Task: estimate the HSE06 on r2SCAN geometries result for interstitial Li at the perfect screw dislocation in cubic GaP (F-43m) (Burgers vector 1/2⟨110⟩, line along ⟨110⟩, core structure: glide set, reconstructed with a double period, one defect per 15.4 Å of line) (remark: not checked against measurements).
Answer: most stable charge state at the dislocation core with the Fermi level at mid-gap -1 e, equilibrium charge state q in the bulk for EF = E_VBM + Eg/2 1 e, Fermi level above the bulk VBM at which the defect at the core changes between charge states +1 and 0 1.05 eV and Fermi level above the bulk VBM at which the defect at the core changes between charge states 0 and -1 1.11 eV

Task: estimate the HSE06 on r2SCAN geometries result for Ni on In's site at the P core of the 90° Shockley partial in cubic InP (F-43m) (Burgers vector 1/6⟨112⟩, line along ⟨110⟩, glide plane (111), core structure: glide set, with the double-period reconstruction, one defect per 16.7 Å of line) (remark: not checked against measurements).
Answer: most stable charge state at the dislocation core with the Fermi level at mid-gap -1 e, equilibrium charge state q in the bulk for EF = E_VBM + Eg/2 -1 e and Fermi level above the bulk VBM at which the defect in the bulk changes between charge states 0 and -1 0.23 eV

Q: What does r2SCAN meta-GGA give for gallium interstitial in amorphous Ta₂O₅ (Fermi level at mid-gap) (remark: not checked against measurements; a learned potential made the glass)?
A: The charge state with the lowest formation energy is 3 e.

Q: What does PBEsol on r2SCAN geometries give for an extra W atom in fluorosilicate glass (SiOF) with 7% F (Fermi level at mid-gap) (remark: not checked against measurements; the glass is a bond-switching model; no lower charge was tried; this method may prefer other sites)?
A: The charge state with the lowest formation energy is 0.00 e.

Task: estimate the HSE06 on r2SCAN geometries result for Pd on Si's site at the 30° Shockley partial in cubic Si (Fd-3m) (Burgers vector 1/6⟨112⟩, line along ⟨110⟩, glide plane (111), core structure: glide set, with its core atoms paired along the line, one defect per 15.4 Å of line) (remark: not checked against measurements).
Answer: most stable charge state at the dislocation core with the Fermi level at mid-gap 0.00 e, equilibrium charge state q in the bulk for EF = E_VBM + Eg/2 0.00 e, Fermi level above the bulk VBM at which the defect at the core changes between charge states 0 and -1 0.78 eV, Fermi level above the bulk VBM at which the defect at the core changes between charge states -1 and -2 1.05 eV, Fermi level above the bulk VBM at which the defect in the bulk changes between charge states +2 and +1 0.07 eV and Fermi level above the bulk VBM at which the defect in the bulk changes between charge states +1 and 0 0.36 eV

Q: What does PBEsol on r2SCAN geometries give for one additional Ir atom in an sp²-bonded amorphous BN network (Fermi level at mid-gap) (remark: not checked against measurements; the glass is a bond-switching model; no lower charge was tried)?
A: The charge state with the lowest formation energy is -1 e.

Task: estimate the HSE06 on r2SCAN geometries result for interstitial F at the C core of the Lomer edge dislocation in cubic SiC (F-43m) (Burgers vector 1/2⟨110⟩, line along ⟨110⟩, glide plane (001), core structure: 5/7 ring, one defect per 12.3 Å of line) (remark: not checked against measurements; the crystal between the cell's cores is strongly sheared).
Answer: most stable charge state at the dislocation core with the Fermi level at mid-gap 1 e, equilibrium charge state q in the bulk for EF = E_VBM + Eg/2 1 e, Fermi level above the bulk VBM at which the defect at the core changes between charge states +1 and -1 1.71 eV and Fermi level above the bulk VBM at which the defect in the bulk changes between charge states +1 and -1 1.15 eV

Q: What does r2SCAN+rVV10 on r2SCAN geometries give for the La interstitial defect in hydrogenated amorphous silicon nitride with excess Si (SiN:H, 13 at.% H) (Fermi level at mid-gap) (remark: not checked against measurements; the glass is a bond-switching model)?
A: The charge state with the lowest formation energy is 1 e.

Q: What does HSE06 on r2SCAN geometries give for molybdenum interstitial in amorphous ZrO₂ (Fermi level at mid-gap) (remark: not checked against measurements; a learned potential made the glass)?
A: The charge state with the lowest formation energy is 4 e.

Task: estimate the r2SCAN+rVV10 on r2SCAN geometries result for an extra Ni atom in amorphous silicon oxycarbide with 9% C and no H (Fermi level at mid-gap) (remark: not checked against measurements; the glass is a bond-switching model).
Answer: charge state with the lowest formation energy 0.00 e

Task: estimate the HSE06 on r2SCAN geometries result for Si on C's site at the 90° Shockley partial in cubic C (Fd-3m) (Burgers vector 1/6⟨112⟩, line along ⟨110⟩, glide plane (111), core structure: glide set, with the double-period reconstruction, one defect per 10.1 Å of line) (remark: not checked against measurements).
Answer: most stable charge state at the dislocation core with the Fermi level at mid-gap 0.00 e, equilibrium charge state q in the bulk for EF = E_VBM + Eg/2 0.00 e, Fermi level above the bulk VBM at which the defect at the core changes between charge states 0 and -1 3.94 eV and Fermi level above the bulk VBM at which the defect at the core changes between charge states -1 and -2 4.55 eV

Q: What does PBEsol on r2SCAN geometries give for cadmium interstitial in amorphous Si₃N₄ (Fermi level at mid-gap) (remark: not checked against measurements; a learned potential made the glass; no lower charge was tried; the guest binds to a flaw of the glass in some cells)?
A: The charge state with the lowest formation energy is 0.00 e.

Q: What does HSE06 on r2SCAN geometries give for Au on Ga's site at the Ga core of the Frank partial of vacancy type in cubic GaAs (F-43m) (Burgers vector 1/3⟨111⟩, line along ⟨110⟩, fault plane (111), lowest core structure found, one defect per 16.0 Å of line) (remark: not checked against measurements)?
A: The most stable charge state at the dislocation core with the Fermi level at mid-gap is 0.00 e, the equilibrium charge state q in the bulk for EF = E_VBM + Eg/2 is -1 e, the Fermi level above the bulk VBM at which the defect at the core changes between charge states 0 and -2 is 1.01 eV, the Fermi level above the bulk VBM at which the defect in the bulk changes between charge states +1 and 0 is 0.02 eV, the Fermi level above the bulk VBM at which the defect in the bulk changes between charge states 0 and -1 is 0.36 eV and the Fermi level above the bulk VBM at which the defect in the bulk changes between charge states -1 and -2 is 0.70 eV.

Q: What does PBEsol on r2SCAN geometries give for amorphous SiOCN with 11% H and one added Ir atom (Fermi level at mid-gap) (remark: not checked against measurements; the glass is a bond-switching model)?
A: The charge state with the lowest formation energy is 0.00 e.

Task: estimate the HSE06 on r2SCAN geometries result for C on Sb's site at the Ga core of the 90° Shockley partial in cubic GaSb (F-43m) (Burgers vector 1/6⟨112⟩, line along ⟨110⟩, glide plane (111), core structure: glide set, with the double-period reconstruction, one defect per 17.3 Å of line) (remark: not checked against measurements; an electronic state is unsure).
Answer: most stable charge state at the dislocation core with the Fermi level at mid-gap -1 e and equilibrium charge state q in the bulk for EF = E_VBM + Eg/2 -1 e

Task: estimate the HSE06 on r2SCAN geometries result for H on N's site at the threading screw (c-type) dislocation in hexagonal AlN (P6₃mc) (Burgers vector [0001], line along [0001], lowest core structure found, one defect per 10.0 Å of line) (remark: not checked against measurements).
Answer: most stable charge state at the dislocation core with the Fermi level at mid-gap 0.00 e, equilibrium charge state q in the bulk for EF = E_VBM + Eg/2 2 e, Fermi level above the bulk VBM at which the defect at the core changes between charge states +2 and +1 2.36 eV, Fermi level above the bulk VBM at which the defect at the core changes between charge states +1 and 0 2.38 eV, Fermi level above the bulk VBM at which the defect at the core changes between charge states 0 and -1 3.86 eV and Fermi level above the bulk VBM at which the defect in the bulk changes between charge states +2 and 0 3.15 eV